compound  functional  remark  result
SrF2 (111)/trigonal Pr2O3 (0001) heterojunction, lattice match 3  r2SCAN+rVV10 with HSE06 band edges  4f levels left out  VBO (SrF2 relative to Pr2O3) -3.84 eV; CBO (SrF2 relative to Pr2O3) 0.0387 eV
WS2 (0001)/Cu3NbS4 (110) heterojunction  r2SCAN+rVV10 with HSE06 band edges  -  VBO (WS2 relative to Cu3NbS4) -0.204 eV; CBO (WS2 relative to Cu3NbS4) -1.28 eV
CoO (100)/MgO (100) heterojunction  r2SCAN+rVV10 with HSE06 band edges  -  VBO (CoO relative to MgO) 1.84 eV; CBO (CoO relative to MgO) -1.24 eV
BaSnO3 (110)/As2Se3 (010) heterojunction, lattice match 2  r2SCAN+rVV10 with HSE06 band edges  -  VBO (BaSnO3 relative to As2Se3) -2.07 eV; CBO (BaSnO3 relative to As2Se3) -1.45 eV
MgBr2 (0001)/Te (10-10) heterojunction  r2SCAN+rVV10 with HSE06 band edges  -  VBO (MgBr2 relative to Te) -3.30 eV; CBO (MgBr2 relative to Te) 1.75 eV
BeO (10-10)/LaOS (110) heterojunction  r2SCAN+rVV10 with HSE06 band edges  -  VBO (BeO relative to LaOS) -4.21 eV; CBO (BeO relative to LaOS) 2.87 eV
Fm-3m KBr(100) on P213 RuSi(100)  r2SCAN+rVV10 with HSE06 band edges  -  VBO (KBr relative to RuSi) -3.14 eV; CBO (KBr relative to RuSi) 1.68 eV
ZnF2 (100)/CaMg2N2 (0001) heterojunction  r2SCAN+rVV10 with HSE06 band edges  -  VBO (ZnF2 relative to CaMg2N2) -4.29 eV; CBO (ZnF2 relative to CaMg2N2) -1.44 eV
YNiBi (110)/La2Hf2O7 (110) heterojunction  r2SCAN+rVV10 with HSE06 band edges  -  VBO (YNiBi relative to La2Hf2O7) 4.71 eV; CBO (YNiBi relative to La2Hf2O7) -0.979 eV
Ba2SnO4 (001)/GaAs (100) heterojunction  r2SCAN+rVV10 with HSE06 band edges  -  VBO (Ba2SnO4 relative to GaAs) -3.04 eV; CBO (Ba2SnO4 relative to GaAs) 0.0773 eV
ScF3 (100)/KZnF3 (100) heterojunction  r2SCAN+rVV10 with HSE06 band edges  -  VBO (ScF3 relative to KZnF3) -1.19 eV; CBO (ScF3 relative to KZnF3) 1.22 eV
AlAs (100)/CaS (100) heterojunction, lattice match 2  r2SCAN+rVV10 with HSE06 band edges  -  VBO (AlAs relative to CaS) 1.57 eV; CBO (AlAs relative to CaS) 0.158 eV
tetragonal PbTiO3 (100)/TmNiSb (100) heterojunction  r2SCAN+rVV10 with HSE06 band edges  4f levels left out  VBO (PbTiO3 relative to TmNiSb) -2.50 eV; CBO (PbTiO3 relative to TmNiSb) -0.0279 eV
tetragonal ZrO2 (001)/ZrSe3 (001) heterojunction  r2SCAN+rVV10 with HSE06 band edges  -  VBO (ZrO2 relative to ZrSe3) -2.28 eV; CBO (ZrO2 relative to ZrSe3) 2.46 eV
BaSnO3 (110)/GaAs (110) heterojunction  r2SCAN+rVV10 with HSE06 band edges  -  VBO (BaSnO3 relative to GaAs) -3.37 eV; CBO (BaSnO3 relative to GaAs) -2.09 eV
AlSb (110)/SrCaSi (100) heterojunction  r2SCAN+rVV10 with HSE06 band edges  -  VBO (AlSb relative to SrCaSi) -0.141 eV; CBO (AlSb relative to SrCaSi) 0.572 eV
ε-GaSe (0001)/MoSe2 (0001) heterojunction  r2SCAN+rVV10 with HSE06 band edges  -  VBO (GaSe relative to MoSe2) -0.0965 eV; CBO (GaSe relative to MoSe2) 0.283 eV
BaWO4 (001)/AlInN2 (100) [wurtzite (11-20)] heterojunction  r2SCAN+rVV10 with HSE06 band edges  -  VBO (BaWO4 relative to AlInN2) -2.26 eV; CBO (BaWO4 relative to AlInN2) 1.44 eV
Fm-3m MgO(100) on P4/nmm AgLaOS(001), fit 3  r2SCAN+rVV10 with HSE06 band edges  -  VBO (MgO relative to AgLaOS) -2.52 eV; CBO (MgO relative to AgLaOS) 1.78 eV
P-3m1 La2O3(01-11) on Pnma SnSe(100)  r2SCAN+rVV10 with HSE06 band edges  -  VBO (La2O3 relative to SnSe) -2.10 eV; CBO (La2O3 relative to SnSe) 2.19 eV
CaF2 (110)/GdTaO4 (001) heterojunction, lattice match 3  r2SCAN+rVV10 with HSE06 band edges  4f levels left out  VBO (CaF2 relative to GdTaO4) -2.55 eV; CBO (CaF2 relative to GdTaO4) 1.34 eV
KMgF3 (110)/CoF2 (100) heterojunction  r2SCAN+rVV10 with HSE06 band edges  -  VBO (KMgF3 relative to CoF2) -2.95 eV; CBO (KMgF3 relative to CoF2) 1.88 eV
Pbam PbZrO3(001) on Fm-3m PbS(100)  r2SCAN+rVV10 with HSE06 band edges  -  VBO (PbZrO3 relative to PbS) -1.75 eV; CBO (PbZrO3 relative to PbS) 1.34 eV
MgO (100)/ZnIn2Se4 (100) heterojunction  r2SCAN+rVV10 with HSE06 band edges  -  VBO (MgO relative to ZnIn2Se4) 0.683 eV; CBO (MgO relative to ZnIn2Se4) 5.56 eV
In2O3 (110)/Dy2O3 (110) heterojunction  r2SCAN+rVV10 with HSE06 band edges  4f levels left out  VBO (In2O3 relative to Dy2O3) 0.216 eV; CBO (In2O3 relative to Dy2O3) -2.67 eV
Fm-3m KF(100) on P4/n SrBr2(001), fit 2  r2SCAN+rVV10 with HSE06 band edges  -  VBO (KF relative to SrBr2) -2.12 eV; CBO (KF relative to SrBr2) 0.770 eV
LiCl (100)/SiS2 (010) heterojunction  r2SCAN+rVV10 with HSE06 band edges  -  VBO (LiCl relative to SiS2) -0.855 eV; CBO (LiCl relative to SiS2) 3.16 eV
rhombohedral Ga2O3 (0001)/WS2 (0001) heterojunction  r2SCAN+rVV10 with HSE06 band edges  -  VBO (Ga2O3 relative to WS2) -1.49 eV; CBO (Ga2O3 relative to WS2) 1.64 eV
Fm-3m NaBr(110) on Pnma LaScO3(001)  r2SCAN+rVV10 with HSE06 band edges  -  VBO (NaBr relative to LaScO3) -1.25 eV; CBO (NaBr relative to LaScO3) -1.75 eV
CaF2 (111)/BiOBr (001) heterojunction  r2SCAN+rVV10 with HSE06 band edges  -  VBO (CaF2 relative to BiOBr) -1.71 eV; CBO (CaF2 relative to BiOBr) 4.99 eV
SrCl2 (111)/HgI2 (001) heterojunction  r2SCAN+rVV10 with HSE06 band edges  -  VBO (SrCl2 relative to HgI2) -1.46 eV; CBO (SrCl2 relative to HgI2) 3.42 eV
MgI2 (0001)/Li2Se (111) heterojunction  r2SCAN+rVV10 with HSE06 band edges  -  VBO (MgI2 relative to Li2Se) -2.12 eV; CBO (MgI2 relative to Li2Se) -1.66 eV